{"formula": "amorphous SiO2 after drying, with exposed, strained Si and a free OH coverage of 1.4 per nm²", "case": "reaction Hf(NMe2)4 → HfC4H12N2* + C2H6N* + C2H6N* (Hf(NMe2)4 = tetrakis(dimethylamido)hafnium) at a full inhibitor layer of butanethiol (bound by BuSH → C4H9S* + H*; 0.7 per nm²), 1.45 nm² supercell", "xc": "r²SCAN+rVV10", "remark": "not checked against measurements; an unconfirmed saddle; one patch of a glass that a learned potential made; the slab has a lower form", "transition-state energy (relative to the separated reactants) [eV]": -1.22, "activation barrier (from the adsorbed state) [eV]": 0.93}
{"formula": "amorphous Si3N4 network", "case": "reaction Si-N + HF → Si-F + H-N of one molecule with one Si-N bond, one bond chosen for a low-lying TS, d(Si–N) = 1.78 Å, ∠Si–N–Si = 116° and 125° from this bond, 4 N on the attacked Si, 3 Si on the leaving N", "xc": "r²SCAN+rVV10", "remark": "barely checked against measurements; a learned potential made the glass; probably about 0.2 eV too low, to judge by coupled cluster on molecules; the attacked bond doesn't fully break", "transition-state energy (relative to the free gas and the empty glass) [eV]": 0.18}
{"formula": "bare Ru(0001)", "case": "reaction [C5H14NSi]* + HfCp(NMe2)3 → NMe2* + [C5H14NSi]Hf(C5H5)(NMe2)2* (HfCp(NMe2)3 = (cyclopentadienyl)tris(dimethylamido)hafnium) at a full inhibitor layer of (dimethylamino)trimethylsilane (bound by SiMe3(NMe2) → SiC5H14N* + ½ H2; 1.9 per nm²), 1.57 nm² cell", "xc": "optB88-vdW//r²SCAN+rVV10", "remark": "not checked against measurements; from a constrained structure, not a true saddle", "transition-state energy (relative to the separated reactants) [eV]": 2.25, "activation barrier (from the adsorbed state) [eV]": 2.80}
{"formula": "amorphous HfO2 with 6.7 OH/nm²", "case": "reaction [C5H13O2Si]* + Ru(tmm)(CO)3 → [C5H13O2Si]Ru(tmm)(CO)2* + CO (Ru(tmm)(CO)3 = tricarbonyl(trimethylenemethane)ruthenium) at a full inhibitor layer of trimethoxy(propyl)silane (bound by Si(nPr)(OMe)3 + H* → SiC5H13O2* + CH4O; 2.5 per nm²), 1.19 nm² supercell", "xc": "r²SCAN+rVV10", "remark": "not checked against measurements; one patch of a glass that a learned potential made", "transition-state energy (relative to the separated reactants) [eV]": 1.32, "activation barrier (from the adsorbed state) [eV]": 1.86, "reaction energy (from the separated reactants to the adsorbed products) [eV]": 1.18, "reaction energy (from the separated reactants to the separated products) [eV]": 1.20}
{"formula": "W(110) (clean surface)", "case": "reaction AlMe3 → AlMe2* + Me* (AlMe3 = trimethylaluminium) at a full inhibitor layer of bis(dimethylamino)dimethylsilane (bound by SiMe2(NMe2)2 → SiC4H12N* + C2H6N*; 1.3 per nm²), 1.48 nm² supercell", "xc": "rev-vdW-DF2//r²SCAN+rVV10", "remark": "not checked against measurements; the top may be a constrained point on the way into the layer", "transition-state energy (relative to the separated reactants) [eV]": 0.03}
{"formula": "amorphous Ta2O5 with 4.7 OH/nm²", "case": "reaction O-[C5H13O2Si]* + HfCl4 → O-HfCl3* + [C5H13O2Si]Cl at a full inhibitor layer of trimethoxy(propyl)silane (bound by Si(nPr)(OMe)3 + H* → SiC5H13O2* + CH4O; 1.6 per nm²), 1.27 nm² supercell", "xc": "r²SCAN+rVV10", "remark": "not checked against measurements; one patch of a glass that a learned potential made; the slab has a lower form", "transition-state energy (relative to the separated reactants) [eV]": 0.39, "activation barrier (from the adsorbed state) [eV]": 1.82, "reaction energy (from the separated reactants to the adsorbed products) [eV]": -0.64, "reaction energy (from the separated reactants to the separated products) [eV]": 0.54}
{"formula": "clean TiN(100)", "case": "reaction [C2H5O]* + Hf(NMe2)4 → NMe2* + [C2H5O]Hf(NMe2)3 (Hf(NMe2)4 = tetrakis(dimethylamido)hafnium) at a full inhibitor layer of ethanol (bound by EtOH → C2H5O* + ½ H2; 6.7 per nm²), 1.78 nm² supercell", "xc": "r²SCAN+rVV10", "remark": "not checked against measurements; from a constrained structure, not a true saddle", "transition-state energy (relative to the separated reactants) [eV]": 3.26, "activation barrier (from the adsorbed state) [eV]": 3.83}
{"formula": "hydrogenated amorphous silicon carbonitride (a-SiCN:H, 21 at.% H, Si46N32C26H28 cell)", "case": "reaction Si-N + HF → Si-F + H-N of one molecule with one Si-N bond, one 1.77 Å Si-N bond singled out for a low TS, attacked Si center bearing 1 H and 3 N, outgoing N attached to 3 Si with its other bonds 113° and 116° from the one that breaks", "xc": "r²SCAN+rVV10", "remark": "barely checked against measurements; the glass is a bond-switching model; this glass's gap and easiest reactions may be those of defects; probably about 0.2 eV too low, to judge by coupled cluster on molecules", "transition-state energy (relative to the free gas and the empty glass) [eV]": -0.27, "activation barrier (from the molecule's lowest state beside the bond) [eV]": 0.26}
{"formula": "amorphous MoO3 with 4.1 OH/nm² (model of the native oxide on Mo)", "case": "reaction O-[C3H9Si]* + HfCl4 → O-HfCl3* + [C3H9Si]Cl at a full inhibitor layer of (dimethylamino)trimethylsilane (bound by SiMe3(NMe2) + H* → SiC3H9* + C2H7N; 2.7 per nm²), less one molecule per cell,, 1.46 nm² supercell", "xc": "optB88-vdW//r²SCAN+rVV10", "remark": "not checked against measurements; one patch of a glass that a learned potential made", "transition-state energy (relative to the separated reactants) [eV]": 0.45, "activation barrier (from the adsorbed state) [eV]": 1.73, "reaction energy (from the separated reactants to the adsorbed products) [eV]": -0.79, "reaction energy (from the separated reactants to the separated products) [eV]": 0.04}
{"formula": "bare Cu(111)", "case": "reaction Ru(EtCp)2 → C14H17Ru* + H* (by C-H scission; Ru(EtCp)2 = bis(ethylcyclopentadienyl)ruthenium) at a full inhibitor layer of 1-hexyne (bound by BuCCH → C6H9* + ½ H2; 6.1 per nm²), less one molecule per cell,, 1.48 nm² cell", "xc": "r²SCAN+rVV10", "remark": "not checked against measurements; the inhibitors move aside, over an unknown barrier", "transition-state energy (relative to the separated reactants) [eV]": 1.66, "activation barrier (from the adsorbed state) [eV]": 2.39, "shift of the transition-state energy by the inhibitor (inhibited less uninhibited surface, each at its best site) [eV]": 1.70, "reaction energy (from the separated reactants to the adsorbed products) [eV]": 0.89}
{"formula": "amorphous Al2O3 with 7.2 OH/nm²", "case": "reaction Ru(tmm)(CO)3 → Ru(tmm)(CO)2* + CO (Ru(tmm)(CO)3 = tricarbonyl(trimethylenemethane)ruthenium) at a full inhibitor layer of butylphosphonic acid (bound by BuPO3H2 + OH* → PC4H10O3* + H2O; 5.4 per nm²), less one molecule per cell,, 1.11 nm² supercell", "xc": "r²SCAN+rVV10", "remark": "not checked against measurements; a structure isn't fully relaxed; from a constrained structure, not a true saddle; one patch of a glass that a learned potential made; other bonds change too; the reference layer relaxed to a lower form; the slab has a lower form", "transition-state energy (relative to the separated reactants) [eV]": 5.75, "activation barrier (from the adsorbed state) [eV]": 6.35, "shift of the transition-state energy by the inhibitor (inhibited less uninhibited surface, each at its best site) [eV]": 4.97}
{"formula": "amorphous Na2Si2O5 network", "case": "reaction Na-O + H2O → Na-OH + H-O of one molecule with one Na-O bond, one 2.48 Å bond, chosen for its low-lying saddle point, between the attacked Na (bonded to 4 O) and the leaving O (bonded to 1 Si and 3 Na, at 96°, 120° and 121° to the bond)", "xc": "r²SCAN+rVV10", "remark": "barely checked against measurements; a learned potential made the glass; other bonds change too; probably about 0.2 eV too low, to judge by coupled cluster on molecules; the search is unsure in glasses with a metal; leaves out any barrier to the bond's final parting; includes a lasting rearrangement of the glass", "transition-state energy (relative to the free gas and the empty glass) [eV]": -0.72}
{"formula": "hydrogenated amorphous silicon carbonitride (a-SiCN:H, 39 at.% H, Si36N22C28H54 cell)", "case": "reaction Si-CH3 + CH3OH → Si-OCH3 + CH4 of one molecule with one Si-CH3 bond, at one representative 1.87 Å Si–C bond, attacked Si coordinated by 1 H and 3 C, leaving C by 3 H and 1 Si at 105°, 113° and 114° to that bond", "xc": "r²SCAN+rVV10", "remark": "barely checked against measurements; the glass is a bond-switching model; probably about 0.2 eV too low, to judge by coupled cluster on molecules", "transition-state energy (relative to the free gas and the empty glass) [eV]": 1.84, "activation barrier (from the molecule's lowest state beside the bond) [eV]": 2.52}
{"formula": "hydroxylated monoclinic ZrO2(-111) facet bearing 4.5 bridging OH groups per square nanometer", "case": "reaction O-[C3H9Si]* + Ru(EtCp)2 → O-Ru(EtCp)* + [C3H9Si]EtCp (Ru(EtCp)2 = bis(ethylcyclopentadienyl)ruthenium) at a full inhibitor layer of (dimethylamino)trimethylsilane (bound by SiMe3(NMe2) + H* → SiC3H9* + C2H7N; 3.0 per nm²), less one molecule per cell,, 1.33 nm² supercell", "xc": "HSE06-D3(BJ)//r²SCAN+rVV10", "remark": "not checked against measurements; from a constrained structure, not a true saddle", "transition-state energy (relative to the separated reactants) [eV]": 4.37, "activation barrier (from the adsorbed state) [eV]": 5.55}
{"formula": "amorphous organosilica (SiCOH) with a quarter of its siloxane linkages replaced by Si-CH2-Si (represented by Si32C16O48H32)", "case": "reaction Si-O + HBr → Si-Br + H-O of one molecule with one Si-O bond, attack on Si bonded to 3 O and 1 C, cleaving one 1.63 Å bond to O that bridges 2 Si at 130°, site chosen for low TS energy", "xc": "r²SCAN+rVV10", "remark": "barely checked against measurements; the glass is a bond-switching model; probably about 0.2 eV too low, to judge by coupled cluster on molecules; the attacked bond doesn't fully break", "transition-state energy (relative to the free gas and the empty glass) [eV]": 0.80, "activation barrier (from the molecule's lowest state beside the bond) [eV]": 1.06}
{"formula": "amorphous SiBCN with 8% H (modelled as Si28B24N54C8H10)", "case": "reaction Si-C + NH3 → Si-NH2 + H-C of one molecule with one Si-C bond, at one 1.81 Å bond picked as typical, with the attacked Si bonded to 2 N and 2 C, and the leaving C to 2 B and 2 Si at angles of 81°, 104° and 132° to the bond", "xc": "r²SCAN on r²SCAN+rVV10 geometries", "remark": "barely checked against measurements; the glass is a bond-switching model; other bonds change too; this glass's gap and easiest reactions may be those of defects; probably about 0.2 eV too low, to judge by coupled cluster on molecules; the attacked bond doesn't fully break", "transition-state energy (relative to the free gas and the empty glass) [eV]": 3.46, "activation barrier (from the molecule's lowest state beside the bond) [eV]": 3.94}